AuIn₂Sn₂Sb (#160) was studied in PET-MAD-S 1.6 (machine-learned potential), where its elastic constant C44 equals 13.58 GPa, its Poisson's ratio (Hill) equals 0.377, its speed of sound (longitudinal, polycrystalline) equals 2.974 km/s, its transverse acoustic velocity v_T in polycrystalline form equals 1.324 km/s and its Debye temperature from elastic constants equals 147.4 K.